Computed values

| Compound | Symmetry | Functional | Result |
|---|---|---|---|
| Cu2PS4 | I-42m | r2SCAN meta-GGA | states at the Fermi level per eV per atom of its element (Cu 3d) 0.94; states at the Fermi level per eV per atom of its element (P 3p) 0.032; states at the Fermi level per eV per atom of its element (S 3p) 0.68 |
| AlIr3La2Si4 | P-4m2 | r2SCAN meta-GGA | states at the Fermi level per eV per atom of its element (La 5d) 0.66; states at the Fermi level per eV per atom of its element (La 4f) 0.11; states at the Fermi level per eV per atom of its element (Ir 5d) 0.55; states at the Fermi level per eV per atom of its element (Al 3p) 0.25; states at the Fermi level per eV per atom of its element (Si 3p) 0.37 |
| InLaGe2 | P4_2mc | r2SCAN meta-GGA | states at the Fermi level per eV per atom of its element (La 5d) 0.27; states at the Fermi level per eV per atom of its element (La 4f) 0.069; states at the Fermi level per eV per atom of its element (In 5s) 0.038; states at the Fermi level per eV per atom of its element (In 5p) 0.11; states at the Fermi level per eV per atom of its element (Ge 4s) 0.029; states at the Fermi level per eV per atom of its element (Ge 4p) 0.18 |
| CuIr2Y2 | Immm | r2SCAN meta-GGA | states at the Fermi level per eV per atom of its element (Y 4d) 0.42; states at the Fermi level per eV per atom of its element (Ir 5d) 0.54; states at the Fermi level per eV per atom of its element (Cu 3d) 0.22 |
| SnCoHf | P-62m | r2SCAN meta-GGA | states at the Fermi level per eV per atom of its element (Hf 5d) 0.27; states at the Fermi level per eV per atom of its element (Co 3d) 0.17; states at the Fermi level per eV per atom of its element (Sn 5s) 0.006; states at the Fermi level per eV per atom of its element (Sn 5p) 0.13 |
| PdAg4Sn | C2/m | r2SCAN meta-GGA | states at the Fermi level per eV per atom of its element (Pd 4d) 0.25; states at the Fermi level per eV per atom of its element (Ag 4d) 0.053; states at the Fermi level per eV per atom of its element (Sn 5s) 0.099; states at the Fermi level per eV per atom of its element (Sn 5p) 0.59 |
| SnBa2As2 | P4/mbm | r²SCAN+rVV10 | states at the Fermi level per eV per atom of its element (Ba 5d) 0.53; states at the Fermi level per eV per atom of its element (Sn 5s) 0.040; states at the Fermi level per eV per atom of its element (Sn 5p) 0.62; states at the Fermi level per eV per atom of its element (As 4s) 0.043; states at the Fermi level per eV per atom of its element (As 4p) 0.25 |
| Zn3Pd8P2 | Cmmm | r2SCAN meta-GGA | states at the Fermi level per eV per atom of its element (Pd 4d) 0.16; states at the Fermi level per eV per atom of its element (Zn 3d) 0.005; states at the Fermi level per eV per atom of its element (P 3p) 0.39 |